| crystal | symmetry | system | theory | remark | result |
|---|---|---|---|---|---|
| Ta3B4 | Immm | Nb substituting for Ta (12-fold site), 1 in 15 | DFT (r2SCAN) | - | DOS near EF (about ±0.4 eV) 0.261 states/eV per atom |
| hexagonal SnGe2C | P-6m2, #187 | neutral vacant germanium site (VGe) (next to 1 C), supercell size: 32 atoms, reference: pure elements | GAM | doubtful: it includes the strain energy of another functional's geometry | defect formation energy 1.07 eV |
| K3Ag3Sb2 | R-3m | Ge substituting for Sb, 1 in 8 | DFT (PBEsol) | - | calculated widest band gap in the vicinity of the Fermi level 0.779 eV; calculated gap between the highest occupied and lowest unoccupied levels 0.000 eV |
| ZnSn4 | C2/c | neutral Sn vacancy, 30-atom cell | hybrid DFT (HSE06) | - | DOS near EF (about ±0.4 eV) 0.408 states/eV per atom |
| triclinic Cd5Zn2Se3Te4 | P1, #1 | cadmium-site aluminum (AlCd) (site 5 of 5), 1 of 10 replaced | rVV10 | doubtful: it includes the strain energy of another functional's geometry | energy of substitution 0.28 eV |
| tetragonal TiTaGe | I4/mmm, #139 | (001)-oriented surface, 21.2 Å thick film | hybrid DFT (HSE06) | - | DOS near EF (about ±0.2 eV) 0.422 states/eV per atom |
| monoclinic ordered Rb0.5K3.5HClBr2 | Cm, #8 | - | DFT (r2SCAN) | - | formation energy per atom -1.64 eV per atom |
| rhombohedral FrICl2 | R-3m, #166 | (11-20)-oriented surface, 9.5 Å thick film | hybrid DFT (HSE06) | - | ionisation energy 6.61 eV |
| orthorhombic CuGe3As4 | Pmn21, #31 | (110)-oriented surface, 10.4 Å thick film | DFT (r2SCAN) | - | calculated energy band gap 0.23 eV |
| trigonal ordered InSe0.75S0.25 | P3m1, #156 | neutral hydrogen in an interstitial position (H_i), supercell size: 32 atoms, reference: pure elements | rev-vdW-DF2 | - | defect formation energy 1.48 eV |
| monoclinic Nb5C2 | C2/c, #15 | (110)-oriented surface, 10.0 Å thick film | DFT (PBEsol) | - | DOS near EF (about ±0.2 eV) 0.628 states/eV per atom |
| monoclinic Sr2InReO6 | P21/c, #14 | (010)-oriented surface, 8.6 Å thick film | BLYP | - | conduction band minimum below the vacuum level 3.20 eV |
| hexagonal TaMo2CN2 | P-6m2, #187 | - | hybrid DFT (HSE06) | - | DOS near EF (about ±0.4 eV) 0.253 states/eV per atom |
| trigonal LaAuAsH | P3m1, #156 | - | DFT (PBEsol) | - | Hill shear modulus 48.79 GPa; E_VRH 123.6 GPa; stiffness matrix element C11 188.6 GPa; stiffness matrix element C12 67.00 GPa; stiffness matrix element C13 54.19 GPa |
| orthorhombic AuAg14Bi | Amm2, #38 | neutral vacant silver site (VAg) (site 3 of 7), supercell size: 32 atoms, reference: pure elements | DFT (r2SCAN) | - | defect formation energy 0.63 eV |
| Y4RhNi | C2/c | (110) surface, 12.4 Å film | DFT (r2SCAN) | - | surface energy per unit area 1.03 J/m² |
| TiIrPt2 | P4/mmm | neutral Ir vacancy, 32-atom cell, from the pure elements | DFT (r2SCAN) | - | defect formation energy 1.61 eV |
| Sc5Bi4Te | I4/m | - | DFT (r2SCAN) | - | a-axis length 9.461 Å; c-axis length 5.990 Å; density 7.361 g/cm^3; mean nearest-neighbor separation 2.979 Å; shortest interatomic contact 2.977 Å |
| orthorhombic ordered Rb0.8K0.2I | Immm, #71 | neutral vacant iodine site (VI) (site 1 of 3), supercell size: 30 atoms, reference: pure elements | PET-OMat-S (machine-learned potential) | - | defect formation energy 3.21 eV |
| monoclinic ordered Hf0.75Ti0.25S0.5Se1.5 | C2, #5 | - | HSE06+D3 | - | average layer spacing d_avg 6.238 Å |
| tetragonal CrPd6Sn | P4/mmm, #123 | neutral vacant palladium site (VPd) (next to 8 Pd and 4 Sn), 32 atoms per supercell | PBEsol+DMFT | - | highest long-lived on-site d-electron moment in the paramagnetic (PM) phase 4.282 μ_B; max. d-shell μ_inst 4.381 μ_B |
| tetragonal Ti3Te2 | I4/mmm, #139 | - | HSE06+D3(BJ) | - | calculated energy band gap 0.00 eV |
| SrLa4Se5 | I4/mmm | (001) surface, 15.1 Å film | hybrid DFT (HSE06) | - | calculated energy band gap 0.00 eV |
| fct CoPt | - | cobalt-site silicon (SiCo), 1 of 16 replaced | HISS | doubtful | net spin magnetisation per cell 37.61 μ_B |